Calculated properties

DFT-HSE06 run on Pb2Li2S3 (C2/m) finished: theoretical bandgap = 1.46 eV
DFT-r2SCAN run on AlIn2As3(0 1 0) surface (Imm2), 18.9 Å film finished: E_surf = 0.60 J m⁻²
DFT-r2SCAN run on Rh5Ge3(1 0 0) surface (Pbam), 10.8 Å film finished: density of states within about 0.2 eV of the Fermi energy = 0.633 states/eV per atom
DFT-PBEsol run on Cr5NiS8 (P-1) (remark: not the ground state) finished: enthalpy of formation = -0.67 eV/atom